compound  case  theory  remark  mixing energy relative to isostructural Hf$_{3}$SeS$_{5}$ and Zr$_{3}$SeS$_{5}$ sheets [meV/atom]
Hf$_{2}$ZrSeS$_{5}$  two-dimensional (2D) nanosheet  GGA-PBE  doubtful: it includes the strain energy of another functional's geometry  0.424